Simulation summary

We ran r2SCAN meta-GGA on B4PAs2Sb (Pmm2, No. 25) (biaxial ε∥ = +0.5%, (100) plane) (remark: without LO-TO splitting) and found that its ω_max(Γ) is 726 cm-1.